First-principles data

Compound	Space group	Case	Method	Remark	Result
monoclinic hafnium oxide	-	Sn_Hf center, charge +1, spin 1/2, about C1 symmetry, nucleus: O with 3 Hf at 2.03 to 2.16 Å, 2.82 Å from the atom with the most spin	PBEsol on HSE06 geometries	-	isotropic ¹⁷O hyperfine coupling a -3.71 MHz; axial ¹⁷O hyperfine coupling b (A∥ = a + 2b) -10.5 MHz; quadrupole coupling eQVzz/h of ¹⁷O -1.09 MHz; net spin on the atom (in its Voronoi cell) 0.067 electrons
α-quartz SiO2	P3221	Y on Si's site, charge +1, spin 1, about C1 symmetry, nucleus: O with 1 Si at 1.67 Å and 1 Y at 2.38 Å, 2.84 Å from the atom with the most spin	DD-PBE0 on HSE06 geometries	a lower, rearranged state exists	isotropic ¹⁷O hyperfine coupling a -30.6 MHz; axial ¹⁷O hyperfine coupling b (A∥ = a + 2b) -68.1 MHz; quadrupole coupling eQVzz/h of ¹⁷O -15.3 MHz; net spin on the atom (in its Voronoi cell) 0.917 electrons
theta-alumina	-	(V_Al + V_O) complex, charge +2, spin 3/2, on the Al site with 4 O at a mean 1.77 Å and the O site with 3 Al at a mean 1.83 Å, about Cs symmetry, nucleus: O with 2 Al at 1.90 to 1.91 Å, with the most spin	r2SCAN on HSE06 geometries	the ground state is unsure; in a test radical the isotropic part was over 25% off the all-electron value	isotropic ¹⁷O hyperfine coupling a -34.3 MHz; axial ¹⁷O hyperfine coupling b (A∥ = a + 2b) -42.9 MHz